Computed values

Ti2CuB2 [#65] by rev-vdW-DF2 -> density of states within about 0.2 eV of the Fermi level 0.429 states/eV per atom
LaAlTe2 [Pm], -2.4% uniaxial strain along [001] by HSE06 hybrid DFT -> volume 28.9 Å³ per atom
Li<sub>3</sub>AgBr<sub>2</sub> [I4/mmm, #139] by MS0 (remark: doubtful: the gap is so narrow that the bands may be inverted) -> hole mass (harmonic mean over directions) 0.040 m_e
MnRh<sub>2</sub>Al<sub>3</sub> [P4/mmm, #123], +3% biaxial strain in the (110) plane by HSE06 hybrid DFT -> density of states within about 0.2 eV of the Fermi level 0.291 states/eV per atom
BaCa<sub>3</sub>S<sub>4</sub> [P4/mmm, #123] by DFT (PBEsol) -> bulk modulus 55 GPa
Sr<sub>4</sub>PbS<sub>5</sub> [I4/m, #87] by mBEEF -> formation energy -2.05 eV per atom
MnCoNiTl [F-43m, #216], on the lattice of MnCoNiSn by PET-OMat-S (machine-learned potential) -> lowest optical phonon at the zone centre (negative if imaginary) 176.2 cm⁻¹
HgHfCl<sub>6</sub> [R-3, #148], +1.5% uniaxial strain along [0001] by HISS -> calculated smallest direct gap 3.958 eV
Lu<sub>3</sub>ScB<sub>8</sub> [P6/mmm, #191], +1% biaxial strain in the (11-20) plane by r2SCAN+SOC -> volume 11.0 Å³ per atom
Ta<sub>7</sub>Pt [I4/mmm, #139], -0.5% uniaxial strain along [100] by HSE06 hybrid DFT -> calculated band gap 0.00 eV
CdMg<sub>3</sub>ZnS<sub>2</sub>Te<sub>3</sub> [Cm, #8], -2.4% biaxial strain in the (001) plane, other dimensions held by r2SCAN meta-GGA -> mean distance to the nearest neighbour 2.492 Å, shortest distance from Te to its first shell of neighbours 2.612 Å, longest distance from Te to its first shell of neighbours 2.801 Å
TaPd2 [Cmcm], +1.6% biaxial strain in the (001) plane by r2SCAN-L (remark: doubtful) -> energy relative to the unstrained cell 10.17 meV/atom, mean in-plane stress, positive in tension 5.833 GPa